DFT results

r²SCAN gives Sc₄InGeC₂ (P6̄m2, no. 187) a daylight through a 10 nm film of 33 %.